First-principles data

r²SCAN+rVV10 predicts that TiPbO3(010) in #12 (7.6 Å film) has a valence band maximum below the vacuum level of 5.3 eV. In experiments on TiPbO3 (P4mm), the ionisation energy is 6.9 eV (valence band maximum relative to vacuum).

hybrid DFT (HSE06) gives HgAgRbSe2 in #119 a V/N of 28 Å³/atom.